Simulation summary

Compound, Case, Functional, Remark, Result
α-cristobalite SiO2(101) terminated by 4.9 non-geminal single silanol groups per nm², "reaction O-MoCl4* + NH3 → O-MoCl3(NH2)* + HCl (co-reactant's ligand exchange; following O-H* + MoCl5 → O-MoCl4* + HCl; the grafted Mo is bonded to one O of the surface), periodic surface cell, 1.63 nm²", transition-state theory on HSE06-D3(BJ)//r2SCAN+rVV10, r2SCAN+rVV10 missed its lab check on barriers; the products lie above the transition state, "log10 of the rate of crossing the barrier in s⁻¹ (from the gas at 1 Torr, per free site, 400 °C) 3.2; log10 of the rate constant of crossing the barrier in s⁻¹ (from the adsorbed state, 100 °C) -2.9; log10 of the rate constant of crossing the barrier in s⁻¹ (from the adsorbed state, 200 °C) 0.6; log10 of the rate constant of crossing the barrier in s⁻¹ (from the adsorbed state, 300 °C) 3.0; log10 of the rate constant of crossing the barrier in s⁻¹ (from the adsorbed state, 400 °C) 4.6"
(001)-oriented Si with an otherwise Cl-saturated 2×1 surface reconstruction, "reaction PCl3(g) → PCl2* + Cl* (dissociative adsorption) at the two atoms of one dimer (bare Si and bare Si), slab area 2.36 nm² per cell", transition-state theory on r2SCAN+rVV10, this method missed its lab check on barriers, "log10 of the rate of crossing the barrier in s⁻¹ (from the gas at 1 Torr, per free site, 1000 °C) 4.2"